Computed values

crystal & space group & theory & electronic DOS in a window of about ±0.2 eV centered on the Fermi energy [states/eV per atom] \\
\hline
Si5C3Ge2 & Cm, no. 8 & DFT-PBEsol & 0.175 \\